4H-SiC in P63mc, S on C's site next to a vacancy of Si, 4H polytype, charge 0, spin 1, on the hexagonal site of C and the hexagonal site of Si, about Cs symmetry, nucleus: S with 3 Si at 2.16 to 2.17 Å, part of the defect, 3.04 Å from the atom with the most spin
functional: DFT-HSE06
remark: the isotropic part lacks core polarization
³³S principal hyperfine coupling constant of smallest magnitude: -7.48 MHz
principal component of A(³³S) with the second-largest magnitude: -8.11 MHz
³³S A-tensor eigenvalue with the largest absolute value: -8.22 MHz